Calculated properties

r2SCAN gives the (13-1) surface of Cu2GeSe3 in Cc an E_surf of 0.4 J/m2. r2SCAN gives β-CuGaO₂ (100) an E_surf of 0.8 J/m2. r2SCAN predicts that hexagonal GeN₂Ti₃ (101̄0) in P6₃/mmc has an E_surf of 1.6 J/m2. r2SCAN gives tetragonal Cu₄P₈Si (100) in I4₁/a an E_surf of 0.8 J/m2. r2SCAN predicts that orthorhombic AsCuSe (011) in Pnma has an E_surf of 0.4 J/m2. r2SCAN gives monoclinic B₃Nb (001) in C2/c an E_surf of 1.4 J/m2. r2SCAN gives tetragonal Pd₉Ta₂Zr (116) in I4/mmm an E_surf of 1.9 J/m2. r2SCAN gives the (211) surface of TiZn2Ga in P4/mmm an E_surf of 1.9 J/m2.